According to rev-vdW-DF2, the HfSi(210) surface reaction HCO* → CO* + H* (Si-terminated slab, cell edges b < c < a) (remark: this method missed its lab check) has an Ea from the adsorbed reactant of 0.62 eV.